Computed values

According to PET-OMat-S (machine-learned potential), RuNi3Si2 (P-3m1) has a formation enthalpy of -0.5 eV/atom.
According to PBE, PtIr3Si4 (P4mm) has a formation enthalpy of -0.5 eV/atom.
According to PET-OMat-S (machine-learned potential), W4CoNi (R-3m) has a formation enthalpy of 0.7 eV/atom.
At the PBEsol level, Pb2In2O5 (Ima2) shows a formation enthalpy of -1.3 eV/atom.
According to PBE, Sc2TaNbN4 (P3m1) (P3m1 order with 30% unlike pairs) has a formation enthalpy of -1.6 eV/atom.
At the PBEsol level, SiC5 (P3m1) shows a formation enthalpy of 0.4 eV/atom.
At the PBE level, Sn3PbTe4 (Pm-3m) shows a formation enthalpy of -0.3 eV/atom.
According to PBE+D3(BJ), As2Se5 (Fdd2) has a formation enthalpy of 0.0 eV/atom.
According to PET-OMAD-S (machine-learned potential), BaC8 (Fddd) has a formation enthalpy of -0.1 eV/atom.
At the PBEsol level, TiCo2Ta (P4/mmm) (remark: not the ground state) shows a formation enthalpy of -0.2 eV/atom.
At the PBE+U level, Sr3Ru2CrO9 (Cmcm) shows a formation enthalpy of -2.4 eV/atom.
According to TPSS, PtPdNi2Ge4 (Pm) (remark: doubtful: it includes the strain energy of another functional's geometry) has a formation enthalpy of -0.4 eV/atom.
According to PET-OMat-S (machine-learned potential), Co10NiIr (P3m1) has a formation enthalpy of 0.0 eV/atom.
According to PBEsol, CsHgBr3 (P63/mmc) has a formation enthalpy of -1.1 eV/atom.
At the MACE-MPA-0 (machine-learned potential) level, In4PAsSb2 (Cm) shows a formation enthalpy of -0.1 eV/atom.
According to vdW-DF, Ru7Cu (P4/mmm) (remark: doubtful: it includes the strain energy of another functional's geometry) has a formation enthalpy of 0.6 eV/atom.
According to PBE, Ta2VC3 (I4/mmm) has a formation enthalpy of -0.6 eV/atom.
At the PBE level, Sb2OSeTe (R3m) (remark: doubtful: it includes the strain energy of another functional's geometry) shows a formation enthalpy of -0.3 eV/atom.
At the PBEsol level, GaTiO3 (R-3) shows a formation enthalpy of -2.4 eV/atom.
At the PET-OMat-S (machine-learned potential) level, CdMgSSe (Cm) shows a formation enthalpy of -1.0 eV/atom.
At the PET-OMat-S (machine-learned potential) level, WAl (P-6m2) shows a formation enthalpy of 0.0 eV/atom.
According to PBE, HgZrNSb (P3m1) has a formation enthalpy of 0.2 eV/atom.
At the LDA level, In2GaAlSb4 (R3m) (remark: doubtful: it includes the strain energy of another functional's geometry) shows a formation enthalpy of -0.1 eV/atom.
According to PBE, ordered W0.5Mo0.5O2 (P21/c) has a formation enthalpy of -1.9 eV/atom.